Computed values

Q: What does ωB97M(2)//PBE0-D3(BJ) give for the gas-phase reaction Ir(C5Me5)(cod) + H2 → IrH(cod) + C5Me5H (cod: 1,5-cyclooctadiene) (remark: not checked against measurements)?
A: The enthalpy of reaction at 298 K is 287.8 kJ mol⁻¹.

Task: estimate the PBE0-D3(BJ) result for the gas-phase reaction Ti(NEtMe)4 + HF → TiF(NEtMe)3 + HNEtMe (remark: not checked against measurements).
Answer: enthalpy of reaction at 298 K -112.0 kJ mol⁻¹ and ΔS(298 K, 1 bar) for the reaction 28 J/(mol K)

Q: What does ωB97M-V//PBE0-D3(BJ) give for the gas-phase reaction Sc(Me-amd)3 → Sc(Me-amd)2(CH3) + CH3NCNCH3 (Me-amd: N,N'-dimethylacetamidinate) (remark: not checked against measurements)?
A: The enthalpy of reaction at 298 K is 277.3 kJ mol⁻¹.

Q: What does ωB97M-V//PBE0-D3(BJ) give for the gas-phase reaction CoCp(chd) + H2 → CoH(chd) + CpH (chd: 1,3-cyclohexadiene) (remark: not checked against measurements; unsure, as CCSD(T) disagrees)?
A: The enthalpy of reaction at 298 K is 183.2 kJ mol⁻¹, the ΔG (298 K, 1 bar) is 158 kJ mol⁻¹, the ΔG (500 K, 1 bar) is 141 kJ mol⁻¹ and the ΔG (700 K, 1 bar) is 125 kJ mol⁻¹.

Q: What does ωB97M-V//PBE0-D3(BJ) give for the gas-phase reaction Si2Cl6 + NH3 → SiCl3(NH2) + SiHCl3 (remark: not checked against measurements)?
A: The enthalpy of reaction at 298 K is -78.9 kJ mol⁻¹, the ΔG (298 K, 1 bar) is -89 kJ mol⁻¹, the ΔG (500 K, 1 bar) is -99 kJ mol⁻¹ and the ΔG (700 K, 1 bar) is -110 kJ mol⁻¹.

Q: What does PBE0-D3(BJ) give for the gas-phase reaction MoOF4 + H2 → Mo(O)HF3 + HF (remark: not checked against measurements)?
A: The enthalpy of reaction at 298 K is 98.9 kJ mol⁻¹ and the ΔS(298 K, 1 bar) for the reaction is 38 J/(mol K).

Q: What does r2SCAN-D4//ωB97X-D3(BJ) give for the gas-phase silylation Nb((CH3)3CN)(N(CH3)2)3 + SiH4 → Nb((CH3)3CN)(N(CH3)2)2(SiH3) + HN(CH3)2 (remark: not checked against measurements)?
A: The ΔH_rxn at 298 K is 72.9 kJ mol⁻¹.

Q: What does ωB97M-V//PBE0-D3(BJ) give for the gas-phase reaction Zr(NEt2)4 → Zr(NHEt)(NEt2)3 + C2H4 (remark: not checked against measurements)?
A: The enthalpy of reaction at 298 K is 72.6 kJ mol⁻¹, the ΔG (298 K, 1 bar) is 24 kJ mol⁻¹, the ΔG (500 K, 1 bar) is -11 kJ mol⁻¹ and the ΔG (700 K, 1 bar) is -45 kJ mol⁻¹.

Q: What does PBE0-D3(BJ) give for the gas-phase reaction Al(C2H5)2I → Al(C2H5)2 + I (remark: not checked against measurements)?
A: The enthalpy of reaction at 298 K is 356.8 kJ mol⁻¹ and the reaction entropy change, ΔSr, at 298 K and 1 bar is 130 J/(mol K).

Q: What does r2SCAN-D4//ωB97X-D3(BJ) give for the abstraction SiH₃CH₃(g) + OH(g) → SiH₃CH₂(g) + H₂O(g)?
A: The ΔH_rxn at 298 K is -72.3 kJ mol⁻¹.

Task: estimate the CCSD(T)//PBE0-D3(BJ) result for the gas-phase reaction VOCl3 + HF → VOFCl2 + HCl (remark: not checked against measurements).
Answer: enthalpy of reaction at 298 K -2.9 kJ mol⁻¹

Task: estimate the r2SCAN-D4//PBE0-D3(BJ) result for the gas-phase reaction GeEt4 + H2O → GeEt3(OH) + C2H6 (remark: not checked against measurements).
Answer: enthalpy of reaction at 298 K -58.1 kJ mol⁻¹

Q: What does r2SCAN+rVV10//PBE0-D3(BJ) give for the gas-phase reaction Al(CH3)2Br → Al(CH3)2 + Br (remark: not checked against measurements)?
A: The enthalpy of reaction at 298 K is 439.1 kJ mol⁻¹.

Task: estimate the PBE0-D3(BJ)//ωB97X-D3(BJ) result for the gas-phase abstraction Co(tmeda)Cl2 + CH3 → Co(CH3N(CH3)CH2CHN(CH3)CH3)Cl2 + CH4 (tmeda: tetramethylethylenediamine) (remark: the same calculation in ωB97M-V missed its lab check on transition metals' reaction enthalpies; spin-contaminated).
Answer: ΔH_rxn at 298 K -53.9 kJ mol⁻¹

Task: estimate the PBE0-D3(BJ) result for the gas-phase reaction Hf(tBu)(OMe)3 → HfH(OMe)3 + Me2C=CH2 (remark: not checked against measurements).
Answer: enthalpy of reaction at 298 K 99.0 kJ mol⁻¹ and ΔS(298 K, 1 bar) for the reaction 167 J/(mol K)

Q: What does PW6B95-D3(BJ)//ωB97X-D3(BJ) give for the gas-phase reaction MoO2Br2 + Si(OH)3(Si(OH)3) → Mo(OSi(OH)3)2Br2 (second reactant: a molecular model of an oxygen vacancy, which is an Si-Si bond; surface modeled: silica) (remark: not checked against measurements; the new group bends back onto the metal, which a surface may not allow)?
A: The ΔH_rxn at 298 K is -303.9 kJ mol⁻¹.

Task: estimate the ωB97M(2)//PBE0-D3(BJ) result for the gas-phase reaction GaH2(NiPr2) → GaH3 + iPrN=CMe2 (remark: not checked against measurements).
Answer: enthalpy of reaction at 298 K 121.8 kJ mol⁻¹

Task: estimate the PBE0-D3(BJ)//ωB97X-D3(BJ) result for the gas-phase reaction Si(CH3)2(N(CH3)2)2 + Si(OH)2(OSiH3)2 → Si(CH3)2(N(CH3)2)(OSi(OH)(OSiH3)2) + HN(CH3)2 (second reactant: a molecular model of a geminal silanol; surface modeled: silica) (remark: not checked against measurements).
Answer: ΔH_rxn at 298 K -76.7 kJ mol⁻¹

Q: What does ωB97M(2)//PBE0-D3(BJ) give for the gas-phase reaction In(NHtBu)3 → In(NH2)(NHtBu)2 + Me2C=CH2 (remark: not checked against measurements)?
A: The enthalpy of reaction at 298 K is 67.0 kJ mol⁻¹.

Q: What does r2SCAN-D4//PBE0-D3(BJ) give for the gas-phase reaction Ta(NEtMe)5 + H2O → Ta(NEtMe)4(OH) + HNEtMe (remark: not checked against measurements)?
A: The enthalpy of reaction at 298 K is -56.6 kJ mol⁻¹.

Q: What does ωB97M(2)//PBE0-D3(BJ) give for the gas-phase reaction Si(OEt)4 + NH3 → Si(NH2)(OEt)3 + EtOH (remark: not checked against measurements)?
A: The enthalpy of reaction at 298 K is 51.3 kJ mol⁻¹.

Q: What does CCSD(T)//PBE0-D3(BJ) give for the gas-phase reaction InCl2(NHiPr) → InCl2(NH2) + propene (remark: not checked against measurements)?
A: The enthalpy of reaction at 298 K is 66.4 kJ mol⁻¹.

Q: What does ωB97M-V//PBE0-D3(BJ) give for the gas-phase reaction RuOF4 → RuOF3 + F (remark: not checked against measurements)?
A: The enthalpy of reaction at 298 K is 273.5 kJ mol⁻¹.

Task: estimate the ωB97M-V//ωB97X-D3(BJ) result for the gas-phase insertion AlH(CH3)2 + SiCl2 → Al(SiHCl2)(CH3)2.
Answer: ΔH_rxn at 298 K -130.3 kJ mol⁻¹, Gibbs free energy of the products relative to the reactants at 100 °C and 1 bar -74.0 kJ mol⁻¹, Gibbs free energy of the products relative to the reactants at 200 °C and 1 bar -57.8 kJ mol⁻¹, Gibbs free energy of the products relative to the reactants at 300 °C and 1 bar -41.6 kJ mol⁻¹ and Gibbs free energy of the products relative to the reactants at 400 °C and 1 bar -25.4 kJ mol⁻¹